DFT results

PBEsol (partly with r2SCAN force constants) + T-matrix gives Hf(Si) in beta-SiC (electrically neutral) (remark: not checked against measurements; from a small supercell, whose images affect the defect strongly) a resonant phonon-scattering frequency of 3.5 THz.